At the MACE-MPA-0+D3(BJ) (machine-learned potential) level, BiAgSeTe in R-3m shows a formation energy from the elements of -0.21 eV per atom. According to SevenNet-l3i5 (machine-learned potential), CoPd3Ni4 in P4/mmm has a formation energy from the elements of 0.02 eV per atom. At the MACE-MPA-0 (machine-learned potential) level, the rhodium gallium germanide Rh2Ga2Ge in P-3m1 shows a formation energy from the elements of -0.53 eV per atom. At the rev-vdW-DF2 level, LuHBrI in P-3m1 shows a formation energy from the elements of -1.50 eV per atom. At the PET-OMat-S (machine-learned potential) level, the tantalum niobium sulfide TaNbS8 in P422 shows a formation energy from the elements of -0.55 eV per atom. At the vdW-DF-C09 level, Ag2CuGa2 in I4mm (remark: doubtful: it includes the strain energy of another functional's geometry) shows a formation energy from the elements of 0.00 eV per atom. According to r²SCAN, Zr3Pd4Sb2As2 in I-42m has a formation energy from the elements of -0.81 eV per atom. According to MACE-MPA-0 (machine-learned potential), HfZrGe2O8 in P-42m has a formation energy from the elements of -2.47 eV per atom. At the MACE-MPA-0 (machine-learned potential) level, ZrNb2Ti3Ge2Si in Amm2 shows a formation energy from the elements of -0.69 eV per atom. At the AM05 level, intermetallic ScHfGa4 in F-43m shows a formation energy from the elements of -0.50 eV per atom. At the OFR2 level, LaHgPb in P63mc shows a formation energy from the elements of -0.54 eV per atom. According to r²SCAN, the platinum indium germanide Pt5InGe in P4/mmm has a formation energy from the elements of -0.45 eV per atom. At the r²SCAN level, Lu2Si2S7 in C2/m shows a formation energy from the elements of -1.32 eV per atom. According to r²SCAN, PbCd4S3Se2 in R3m has a formation energy from the elements of -0.69 eV per atom. At the r²SCAN level, ZrWSe2Te2 in P-3m1 (remark: doubtful: it includes the strain energy of another functional's geometry) shows a formation energy from the elements of -0.54 eV per atom. According to BLYP+D3(BJ), Zn3SSeTe in Imm2 has a formation energy from the elements of -0.61 eV per atom.